Simulation summary

ZnAu₂PdY₄ (R3̄m, no. 166) by HISS -> DOS near E_F (about ±0.2 eV) 0.416 states/eV per atom
PbTi₅ (Cmmm, no. 65), (001) in-plane biaxial strain of -0.5% by r2SCAN -> DOS near E_F (about ±0.2 eV) 1.141 states/eV per atom, strain energy 0.579 meV/atom, mean in-plane normal stress in the tension-positive convention -0.599 GPa
Fe₂CaSi₂ (I4/mmm, no. 139), P = 2 GPa by MS0 -> DOS near E_F (about ±0.2 eV) 0.377 states/eV per atom, electron spin polarization in an energy window around E_F -44.54 %, largest local magnetic moment (spin contribution) 1.706 Bohr magnetons
SnTi₄C₂Se (P6̄m2, no. 187), P = 5 GPa by r2SCAN -> DOS near E_F (about ±0.2 eV) 0.414 states/eV per atom
FeMn (P6mm, no. 183) by LDA -> DOS near E_F (about ±0.2 eV) 1.294 states/eV per atom, electron spin polarization in an energy window around E_F -32.29 %, largest local magnetic moment (spin contribution) 3.620 Bohr magnetons
Ru₄WTi₅ (P4/mmm, no. 123), in the V₅WRu₄ lattice by PBEsol -> DOS near E_F (about ±0.2 eV) 0.498 states/eV per atom, arithmetic mean of the Voigt and Reuss shear moduli 127.5 GPa, Young's modulus (Voigt–Reuss–Hill average) 336.3 GPa, C11 507.6 GPa, C12 228.2 GPa, C13 198.9 GPa
AlCuAg₂Te₄ (I4̄, no. 82) by r2SCAN -> DOS near E_F (about ±0.2 eV) 0.688 states/eV per atom
RhSc₂Mg (P4/mmm, no. 123) by SCAN (remark: doubtful) -> DOS near E_F (about ±0.2 eV) 0.723 states/eV per atom, average v_F 3.190 10⁵ m/s
hexagonal PdTe, under +1.12% shear between [11̄00] and [0001] by r2SCAN -> DOS near E_F (about ±0.2 eV) 0.503 states/eV per atom, average v_F 5.905 10⁵ m/s, strain energy 0.143 meV/atom, shear stress τ 0.185 GPa
Al₄TlRh₅ (P4/mmm, no. 123) by r2SCAN -> DOS near E_F (about ±0.2 eV) 0.257 states/eV per atom
Ti2Cr (I4/mmm), +3% biaxial strain in the (001) plane by LDA (VWN) -> DOS near E_F (about ±0.2 eV) 1.861 states/eV per atom, average v_F 2.226 10⁵ m/s
InPd₅Sc₄ (P4/mmm, no. 123) by r2SCAN-L -> DOS near E_F (about ±0.2 eV) 0.632 states/eV per atom
SnCuPd₂ (P4/mmm, no. 123), P = 2 GPa by optB88-vdW -> DOS near E_F (about ±0.2 eV) 0.427 states/eV per atom, average v_F 6.561 10⁵ m/s
Ga₃FeLa (I4mm, no. 107) by MS-B86bl -> DOS near E_F (about ±0.2 eV) 0.474 states/eV per atom, electron spin polarization in an energy window around E_F -26.37 %, largest local magnetic moment (spin contribution) 2.489 Bohr magnetons
In₂AgSn₂Co₃ (R3m, no. 160), in the Co₃Ni₂AgIn₂ lattice by HSE06 -> DOS near E_F (about ±0.2 eV) 0.235 states/eV per atom, electron spin polarization in an energy window around E_F 26.53 %, largest local magnetic moment (spin contribution) 1.611 Bohr magnetons
Cs2KTiF6 (Fm-3m) by r2SCAN-L -> DOS near E_F (about ±0.2 eV) 0.827 states/eV per atom, electron spin polarization in an energy window around E_F 100 %, largest local magnetic moment (spin contribution) 0.898 Bohr magnetons
NiSc₂Ca (P4/mmm, no. 123) by BEEF-vdW -> DOS near E_F (about ±0.2 eV) 1.190 states/eV per atom, average v_F 2.800 10⁵ m/s
AlAg₂ (Cmmm, no. 65), +1% [010] uniaxial strain by PBEsol -> DOS near E_F (about ±0.2 eV) 0.255 states/eV per atom
MnFe₅Si₂ (P4̄m2, no. 115) by r2SCAN (remark: doubtful: it relaxed to a cell whose proportions differ from the given one's by over 8%) -> DOS near E_F (about ±0.2 eV) 0.626 states/eV per atom, electron spin polarization in an energy window around E_F -30.27 %, largest local magnetic moment (spin contribution) 3.004 Bohr magnetons
Mg7Sn (Fm-3m), +3% biaxial strain in the (001) plane by r2SCAN -> DOS near E_F (about ±0.2 eV) 0.382 states/eV per atom, strain energy 6.955 meV/atom, mean in-plane normal stress in the tension-positive convention 1.285 GPa
PdTa₂Sb₃ (P4̄m2, no. 115) by r2SCAN-L -> DOS near E_F (about ±0.2 eV) 0.683 states/eV per atom
FeRhPd2 (P4/mmm) by r2SCAN -> DOS near E_F (about ±0.2 eV) 0.630 states/eV per atom, average v_F 4.399 10⁵ m/s, electron spin polarization in an energy window around E_F -14.22 %, arithmetic mean of the Voigt and Reuss shear moduli 86.15 GPa, Young's modulus (Voigt–Reuss–Hill average) 226.2 GPa, C11 270.6 GPa
Pt₂LaSrP₂ (P3̄m1, no. 164), (0001) in-plane biaxial strain of +2% by r2SCAN -> DOS near E_F (about ±0.2 eV) 0.215 states/eV per atom, mean in-plane normal stress in the tension-positive convention 5.098 GPa
BaLaCoRuO6 (I-4) by PBEsol -> DOS near E_F (about ±0.2 eV) 0.566 states/eV per atom, electron spin polarization in an energy window around E_F -37.88 %, largest local magnetic moment (spin contribution) 2.628 Bohr magnetons